1. ScRh2Sn2 [P4/nmm]: r2SCAN, from the Fermi surface average unscreened plasma frequency 3.88 eV
2. Al₅Co₆Ge [#65]: r2SCAN, from the Fermi surface average unscreened plasma frequency 4.44 eV
3. IrTi₃N [#63]: r2SCAN, from the Fermi surface average unscreened plasma frequency 2.70 eV
4. CuRh₂Sm₂ [#71]: r2SCAN+rVV10, from the Fermi surface average unscreened plasma frequency 4.07 eV
5. Al₃CoLu₂ [#194]: r2SCAN, from the Fermi surface average unscreened plasma frequency 2.40 eV
6. Al₆Cu₆Y [#71]: r2SCAN, from the Fermi surface average unscreened plasma frequency 5.39 eV
7. CoGaAl [Pmmm]: r2SCAN, from the Fermi surface average unscreened plasma frequency 5.88 eV
8. MnRh5Zn6 [Immm]: r2SCAN, from the Fermi surface average unscreened plasma frequency 4.23 eV
9. Al₅Hf₂Mg [#55]: r2SCAN, from the Fermi surface average unscreened plasma frequency 5.04 eV
10. Sn₅Rh₃Y₂ [#36]: r2SCAN+rVV10, from the Fermi surface average unscreened plasma frequency 3.21 eV
11. Nb3Mo13 [Pm-3m]: r2SCAN, from the Fermi surface average unscreened plasma frequency 6.79 eV
12. CuRh₂Zr [#123]: r2SCAN+rVV10, from the Fermi surface average unscreened plasma frequency 4.35 eV